Simulation summary

adsorbate-free Al(111), B atom (in B2H5; bonded to 4 H and B) of the adsorbed product of the step B2H6 → H* + B2H5* (B2H6 dissociates at its B-H bond), areal coverage of 0.91 per square nanometer / r2SCAN+rVV10 (remark: the product may have lower forms) / shortest B-H bond distance: 1.19 Å / maximum B–H bond length: 1.32 Å / boron–boron bond length: 1.76 Å / height h above the top non-H atom of the adsorbate-free slab: 3.6 Å